When Ru2AgP3 in P21/m (no spin) is calculated with r2SCAN+rVV10, the ΔE_f is -0.49 eV atom⁻¹.